DFT results

With r²SCAN, we obtain for Sc5ON4 (Immm) a minimum scandium–nitrogen bond distance d_min of 2.17 Å and a minimum scandium–oxygen bond distance d_min of 2.24 Å.